Computed values

When Zr₅Pt₃ [P6₃/mcm] is calculated with r2SCAN (remark: +2.52 eV on another face), the adsorption energy of H less that of CO by r2SCAN is 1.71 eV.